Simulation summary

DFT (r2SCAN) gives LaGa2 [P6/mmm] (remark: the lattice has imaginary phonons at 295 K in one or more functionals) a lattice parameter a of 4.296 Å and a lattice parameter c of 4.491 Å. In experiments on it, a = 4.329 Å (hexagonal).

r2SCAN on r2SCAN+rVV10 geometries gives a C atom (in C5H13O2Si; bonded to 3 H and O; 2.1 Å above the adsorbate-free surface's top heavy atom) of the adsorbed product of the step N-H* + Si(nPr)(OMe)3 → N-Si(nPr)(OMe)2* + MeOH on β-Si3N4(0001) with 6.0 NH2 and 6.0 NH per nm² (coverage 0.67 per nm²) (remark: the product may have lower forms) a ground-state QTAIM charge of C of 0.50 e, a q_Bader(C) with the core hole (hole charge included) of -0.59 e and an adsorbate Bader electron gain in the core-hole state (overstates charge transfer) of 0.08.

ωB97M-V/SMD//B3LYP-D4 predicts that the second intermediate in the cleavage of the Ta–O bond of the Ta2O5 cluster model TaO(OH)2-OTaO(OH)2 by H2PO4⁻ in aqueous solution (3 further explicit waters, etchant at 1 mol/L, a path on which the metal first binds the new group; at this point: with the bond whole and a new group other than water on the metal) has a Wiberg bond index of the Ta–O bond to the leaving group of 0.22, an IAO partial charge of the central Ta of 1.90 e and an IAO charge on the leaving O of -0.82 e.

r2SCAN+rVV10 gives a free-standing (110) film of 6 cation layers cut from tetragonal (P42/nmc) ZrO2 (indexed on a 3.6 × 3.6 × 5.2 Å cell, with 2 H2O taken up on each face per 26 Å² cell) (remark: not checked against measurements) an effective coordination number in cation layer 1 from the surface, averaged over both faces of 7.6, an effective coordination number in cation layer 2 from the surface, averaged over both faces of 6.3 and an effective coordination number in cation layer 3 from the surface, averaged over both faces of 6.8.

RPBE//rev-vdW-DF2 predicts that the reaction AlH(CH3)Cl* → AlHCl* + CH3* on Al-terminated θ-CuAl2(001) has an E_TS − E_IS, with the adsorbed reactant as initial state of 0.65 eV and an apparent activation energy relative to the gas-phase reactant of -0.54 eV.

TASK on r2SCAN geometries gives H-doped In2O3 (Ia-3, 4.17% of O sites substituted, 1.9×10²¹ cm⁻³) (periodic charge-neutral doping, pristine r2SCAN lattice constants, SOC not included) (remark: the same calculation in HSE06 missed its lab check) an optical effective mass of electrons m*_opt of 0.557 m_0 and a bare plasma energy of 2.17 eV.

r2SCAN+rVV10 predicts that a C atom (in a molecule with no bond to the surface; bonded to 2 H, C and P) of intact adsorbed BuPO3H2 on α-cristobalite SiO2(101) with 4.9 single silanols per nm² (coverage 0.61 per nm²) has a bonded C–H distance of 1.09 Å, a length of the C–C bond of 1.53 Å, a bonded C–P distance of 1.79 Å and a vertical distance above the highest heavy atom of the adsorbate-free surface of 3.5 Å.

HSE06 + Boltzmann transport with a constant mean free path predicts that NbNiTe5 [Cmcm] (crystal structure from r²SCAN, cell edges a, b, c in order of increasing length) (remark: the same calculation in r2SCAN missed its lab check; without dispersion, so weakly bound layers or chains may lie too far apart; so anisotropic that a polycrystal's value can lie far from the mean) has an apparent carrier concentration from the magnitude of the mean Hall coefficient at 295 K of 0.649 ×10²² cm⁻³ and a μ_H/λ at 295 K (mean free path λ in nm) of 2.50 cm²/Vs.

rev-vdW-DF2 gives Mo(CH2CHCH2)(CO)2 adsorbed on Mo(111) a shortest Mo-Mo bond length at the adsorbate/surface interface of 2.67 Å, a minimum bond length from adsorbed-species carbon to surface molybdenum of 2.06 Å, a minimum bond length from adsorbed-species oxygen to surface molybdenum of 2.19 Å, a length of the longest Mo-C bond within the adsorbed species of 2.35 Å, a C–C bond length in the adsorbate of 1.45 Å and a d(C–O) in the adsorbate of 1.32 Å.

HSE06 + Boltzmann transport with a constant mean free path gives BaAl2 [Fd-3m] (r2SCAN structure) (remark: not checked against measurements) a Δρ_⊥/ρ_0 (orbital, averaged over three axes, Bλ = 100 T·nm) of 1.2 %, a Δρ_⊥/ρ_0 (orbital, averaged over three axes, Bλ = 1000 T·nm) of 41 %, a longitudinal orbital magnetoresistance Δρ/ρ at Bℓ = 100 T nm, averaged over three axes of 0.45 % and a longitudinal orbital magnetoresistance Δρ/ρ at Bℓ = 1000 T nm, averaged over three axes of 7.1 %.

DFT (PBEsol) predicts that Ba-doped polar orthorhombic Hf0.5Zr0.5O2 (Pca2₁) with Ba on 3.12% of cation sites and charge-compensating vacancies on 1.56% of O sites (one Zr16Hf15BaO63 quasi-random supercell as a single-domain (111) film, equibiaxial strain of 0%, Voigt axes set with 1 on the long axis and 3 on the polarization vector counted from the fluorite structure) (remark: not checked against measurements) has a stiffness tensor element c44 of 83 GPa, a stiffness tensor element c55 of 81 GPa and a stiffness tensor element c66 of 113 GPa.

rev-vdW-DF2 predicts that N–Si bond scission of SiN* to N* + Si* over the Al/Ni termination of NiAl(110) (remark: not checked against measurements) has a reaction energy with each species adsorbed separately of 0.40 eV.